Simulation summary

Crystal; Symmetry; Case; Method; Remark; Result
hydroxylated α-phase Al2O3(0001) with 15.3 bridging OH per nm², after replacing 0.7 OH per nm² with Br; -; reaction OH(surface) + 1/2 Br2(g) → Br(surface) + 1/2 O2(g) + 1/2 H2(g), 1.37 nm^2 surface supercell; HSE06//r²SCAN+rVV10; not checked against measurements; coverage-averaged reaction energy, 0 → this coverage 2.36 eV
the reaction CH3CH2CH2CH2* → CH3CH2CHCH2* + H* on Ir(111); -; -; harmonic transition-state theory on RPBE//rev-vdW-DF2; -; "log10 of the forward rate constant in s⁻¹ at 200 °C 7.6; log10 of the forward rate constant in s⁻¹ at 300 °C 8.5; log10 of the forward rate constant in s⁻¹ at 400 °C 9.2; log10 of the reverse reaction rate per site in s⁻¹ at unit coverages and 300 °C 6.1"
cyclo[CH2CHCHCHCHCHCHCH] adsorbed on Si-terminated PtSi(011) (axes b < a < c); -; -; rev-vdW-DF2; -; "shortest adsorbate-to-substrate C–Si bond distance 1.94 Å; shortest adsorbate-to-substrate C–Pt bond distance 2.28 Å; largest C-C bond length inside the adsorbate 1.54 Å"
clean anatase TiO2(101) surface; -; "F atom (in F5Mo; bonded to Mo, and to Ti of the surface; one of 2 alike) of reacted MoF6 (split into F5Mo (on O and Ti) and F (on Ti)), θ = 0.86 nm⁻²"; PBEsol ΔSCF on r²SCAN+rVV10 geometries; "its lab check passed, but had no case like this; other products may be lower"; F 1s core-level binding energy (CLBE, from the surface's pre-adsorption vacuum level, aligned to one measured peak) 690.75 eV
near-interface Ga vacancy with 2 added H in an amorphous Al2O3/amorphous InGa3Zn2O8 stack; -; at a depth of 2.2 Å in amorphous InGa3Zn2O8 from interface 1; HISS; "one site in one model; the defect moves or rebonds away from this site; not checked against measurements"; energy released on binding 2 free H atoms, for EF = E_CBM of amorphous InGa3Zn2O8 5.99 eV
Al(CH3CH(CH2)CH3)2(dmap) adsorbed on Al/Ni-terminated NiAl(110); -; dmap: 1-dimethylamino-2-propoxide; detailed balance with unit sticking on rev-vdW-DF2; this method missed its lab check on binding energies; "lg(k_des/s⁻¹) at T = 200 °C 0.3; lg(k_des/s⁻¹) at T = 300 °C 3.5; lg(k_des/s⁻¹) at T = 400 °C 5.8"
NH2/NH-terminated amorphous Si3N4 (4.3 NH2/nm², 4.3 NH/nm²); -; reaction N-H* + LaCp3 → N-La(C5H5)2* + CpH (LaCp3 = tris(cyclopentadienyl)lanthanum), supercell area 1.16 nm², p_gas = 10 Pa; transition-state theory on optB88-vdW//r²SCAN+rVV10; "r2SCAN+rVV10 missed its lab check on sticking probabilities; crowded by its periodic images; its edge-sharing tetrahedra may be unusually reactive; one patch of a glass that a learned potential made; the slab has a lower form"; "Arrhenius activation energy referenced to the adsorbed state at 250 °C 0.82 eV; log10(k/s⁻¹) from the adsorbed state at 250 °C 5.4; log10 of the back-reaction rate constant in s⁻¹ at 250 °C 9.7; decadic logarithm of the reaction probability per incident molecule at 250 °C 0.0"
gas-phase DI channel e⁻ + GeBrI3 → 2e⁻ + GeBrI2⁺ + I; -; -; ωB97M-V//ωB97X-D3(BJ); not checked against measurements; thermochemical reaction threshold ΔE(0 K) 10.02 eV
non-crystalline In–Ga–Zn oxide with [In]:[Ga]:[Zn] = 3:1:2; -; "In atom (bonded to 5 O; 3.09 Å from the defect) at an O vacancy (charge 0; the missing O was bonded to 3 In and 1 Zn; nearest metals Zn at 1.6 Å, In at 1.9 Å, In at 2.5 Å, In at 2.9 Å and In at 3.1 Å)"; LAK on r²SCAN geometries; "such values missed their lab check, which had only other elements; a learned potential made the glass; it may ionize in a larger cell"; ¹¹⁵In C_Q 283 MHz
Si; -; defect pair of a substitutional Au dopant and a substitutional N dopant, charge 0, spin 1, about C3v symmetry, nucleus: Si with 4 Si at 2.36 Å, 5.9 Å from the atom with the most spin, mean of 3 alike; DFT-HSE06; "the ground state is unsure; the isotropic part lacks core polarization"; "Si-29 contact hyperfine constant -6.17 MHz; anisotropic ²⁹Si hyperfine constant b (A∥ = a + 2b) -1.33 MHz"
Al3Sc; Pm-3m; H interstitial, another low-lying interstitial site, hydrogen adjacent to 3 aluminum and 1 scandium atoms, 1.72 Å from the nearest aluminum position in the perfect crystal; r²SCAN+rVV10 on rescaled r²SCAN geometries; not checked against measurements; E − E_ref (no ZPE, ref. = most stable site in r2SCAN, with H adjacent to 2 Al + 2 Sc) 0.01 eV
titanium-doped P6₃mc ZnO with 2.08% substitution on the zinc sublattice (8.8×10²⁰ dopant atoms/cm³); -; periodic dopants in charge state q = 0, undoped lattice parameters from r2SCAN, w/o SOC; TASK on r²SCAN geometries; the same calculation in HSE06 missed its lab check; "optical m* for n-type carriers 0.520 m_0; unscreened free-carrier plasma energy 2.16 eV"
amorphous InGaZnO4 (cooled at 270 K/ps); -; "O atom (bonded to 1 In, 1 Ga and 2 Zn; 2.56 Å from the defect) at an O vacancy (charge +2; the missing O was bonded to 1 In and 2 Zn; nearest metals Zn at 1.9 Å, Zn at 2.3 Å, In at 2.4 Å, Zn at 3.3 Å and In at 3.3 Å)"; DFT-r2SCAN; "such values missed their lab check; a learned potential made the glass"; "C_Q(¹⁷O) 3.47 MHz; EFG asymmetry parameter η 0.71"
SiO2; P3121; low-quartz structure, shear plane (01-11), shear direction [2-1-10], all other stresses zero; HSE06 on r²SCAN geometries; "the same calculation in r2SCAN missed its lab check; the indices depend on the axes' setting, which may be turned 180° about c from the usual one"; ideal shear strength (estimated at the r2SCAN peak strain) 14.4 GPa
P21/c monoclinic phase of HfO2 with Nd dopants at 6.25% of cation sites and charge-neutralizing O vacancies at 1.56% of sites; -; fully relaxed Hf30Nd2O63 supercell, one special quasi-random structure; DFT-r2SCAN; -; "εr^S (static, mean) 18.1; minimum principal value of the static relative permittivity tensor at fixed strain 15.2; intermediate principal static dielectric constant at constant strain 18.9; largest principal static relative permittivity ε^S 20.3"
SiIOCH(CH2N(CH3)2)(CH3)* → dmap* + SiI* on Ni-terminated δ-Ni2Si(100) (b < a < c); -; dmap: 1-dimethylamino-2-propoxide; harmonic transition-state theory on optB88-vdW//rev-vdW-DF2; "the same calculation in rev-vdW-DF2 missed its lab check on barriers; a bond is so stretched that an adsorbate may be little more than its pieces; further bonds break past the saddle"; log10 of the reverse reaction rate per site in s⁻¹ at unit coverages and 300 °C 6.6
gaseous ZrCp2; -; name: bis(cyclopentadienyl)zirconium; r²SCAN-D4//ωB97X-D3(BJ); not checked against measurements; "vertical ionization potential 5.42 eV; adiabatic ionisation potential (AIP) 5.32 eV; E(neutral) − E(anion) with both at the neutral equilibrium geometry 0.43 eV; EA_ad 0.52 eV; anion vertical electron detachment energy (VEDE) 0.46 eV"
Ag; Fm-3m; Ga on Ag's site at the top of the slip by 1/6[11-2] on (111); RPBE on r²SCAN geometries; not checked against measurements; E_seg at the site nearest the fault plane, negative for binding -0.018 eV
hydroxylated wurtzite ZnO(0001) with 5.6 bridging OH/nm²; -; "reaction O-ZnEt* + OH → O-Zn(OH)* + Et (ligand's substitution by a radical; following O-H* + ZnEt2 → O-ZnEt* + C2H6; the grafted Zn is bonded to one O and one OH of the surface), periodic surface cell, 1.08 nm²"; r²SCAN+rVV10; "not checked against measurements; no saddle was found; the polar slab has an unscreened field; the surface has already gained unpaired spins"; Ea from the adsorbed state 0.69 eV
amorphous LaAlO3; -; reaction La-O + NH3 → La-NH2 + H-O of one molecule with one La-O bond, at one 2.33 Å bond picked as typical, with the attacked La bonded to 7 O, and the leaving O to 1 Al and 2 La at angles of 98° and 131° to the bond; r²SCAN+rVV10; "a learned potential made the glass; other bonds change too"; "ΔZPE of the pre-reaction complex (vs. free molecule + bare glass) 0.11 eV; change in zero-point energy from the isolated gas molecule and empty glass to the transition state 0.00 eV; zero-point energy correction to the reaction energy (relative to the free gas and the empty glass) 0.11 eV"
Cl_Se defect in a free-standing 1T-PtSe2 monolayer; -; -; rev-vdW-DF2; such values missed their lab check; "E(+/0) - E_VBM 0.63 eV; E_CBM - E(+/0) 0.67 eV; (+1/0) transition level referenced to vacuum -5.23 eV; E(0/-) - E_VBM 1.53 eV; E_CBM - E(0/-) -0.23 eV; (0/-1) transition level referenced to vacuum -4.33 eV"
gas-phase dissociation TaCl5(thf)⁺ → TaCl4(thf) + Cl⁺; -; thf: tetrahydrofuran; ωB97M-V//ωB97X-D3(BJ); not checked against measurements; E_diss at 0 K 7.08 eV
gas-phase dissociative electron attachment e⁻ + SbH(NHMe)2 → Sb(NHMe)2 + H⁻; -; -; B2GP-PLYP-D3(BJ)//ωB97X-D3(BJ); not checked against measurements; thermochemical reaction threshold ΔE(0 K) 2.15 eV
gas-phase reaction Sn(NHtBu)4 → Sn(NHtBu)3 + NHtBu; -; -; a collision-limit estimate on ωB97M-V//PBE0-D3(BJ); not checked against measurements; "upper bound on log10(k∞/s⁻¹) at 200 °C -9.9; upper bound on log10(k∞/s⁻¹) at 300 °C -4.5; upper bound on log10(k∞/s⁻¹) at 400 °C -0.7"
H-covered Ge(110) surface, apart from the reacting sites; -; "reaction SiH2Cl* → SiH* + HCl(g) (elimination from an adsorbed fragment; the group's Cl leaves with one of its own H atoms) at two bonded surface atoms (Ge-SiH2Cl and Ge-H), periodic surface cell, 1.36 nm²"; transition-state theory on rev-vdW-DF2//r²SCAN+rVV10; "not checked against measurements; the products lie above the transition state"; "log10 of the rate constant in s⁻¹ at 300 °C -6.1; log10 of the rate constant in s⁻¹ at 400 °C -3.2; log10 of the rate constant in s⁻¹ at 500 °C -1.0"
surface reaction CH3C_ads → CH3_ads + C_ads at the Al-terminated (100) surface of RuAl; -; -; rev-vdW-DF2; this method missed its lab check; barrier height from the adsorbed reactant to the transition state 1.25 eV
CoSi2; Fm-3m; Al interstitial; PBEsol + defect scattering theory; "not checked against measurements; may not be converged with the cell's size"; Δρ0/c in the dilute limit 2.17 μΩ cm per at.%
substitutional Cl on the O site in amorphous In-Ga-O (In:Ga = 1:2); -; O site, originally CN = 3 with r(O–Ga) = 1.94, 1.97 Å and r(O–In) = 2.19 Å; DD-PBE0; "a learned potential made the glass; not checked against measurements; one site in one model; includes a lasting rearrangement of the glass"; E_CBM - E(+/-) -0.31 eV
non-crystalline In–Ga–Zn oxide with [In]:[Ga]:[Zn] = 1:1:2; -; "O atom (bonded to 1 In and 3 Zn; 3.07 Å from the defect) at an O vacancy holding one H (charge +1; as H on metal; the missing O was bonded to 1 In and 3 Zn; nearest metals Zn at 1.8 Å, In at 2.1 Å, Zn at 2.3 Å, Zn at 2.5 Å and Zn at 3.6 Å)"; DFT-r2SCAN; "not checked against measurements; a learned potential made the glass; without the cell's charged background, about 0.2 eV higher per unit of positive charge; with the core hole its sign may differ"; "O 1s BE shift (initial state only) vs. mean O BE of the defect-free film 0.37 eV; initial-state ΔBE(O 1s) vs. the same atom without the defect 0.31 eV"
Zn-site-doped ZnO (P63mc, [Hf]/([Hf]+[Zn]) = 6.25%, N_Hf = 2.6×10²¹ cm⁻³); -; periodic dopants in charge state q = 0, undoped lattice parameters from r2SCAN, w/o SOC; LAK on r²SCAN geometries; the same calculation in HSE06 missed its lab check; "EF relative to the VB edge 3.584 eV; optical band gap widening 2.465 eV; optical m* for n-type carriers 0.715 m_0; unscreened free-carrier plasma energy 3.20 eV"
gaseous CoCl2(NH3); -; -; ωB97M-V//PBE0-D3(BJ); -; ground-state 2S+1 4
AlN; -; substitutional Nb impurity at the Al site; DFT-HSE06; "less sure for a partly filled d or f shell; the host's gap may be too narrow"; "E(2+/+) - E_VBM 2.76 eV; E_CBM - E(2+/+) 2.84 eV; E(+/0) - E_VBM 3.53 eV; E_CBM - E(+/0) 2.07 eV; E(0/-) - E_VBM 5.14 eV; E_CBM - E(0/-) 0.46 eV"